crystal  space group  theory  K_0 [GPa]
barium lanthanum telluride BaLaTe₂  R3̄m  PBEsol  45
Ag₂HgGeTe₄  I4̄  PBEsol  47
cesium lead antimonide CsPbSb  P6₃mc  PBEsol  20
SnPb₂CGe₂  I4̄m2  PBEsol  56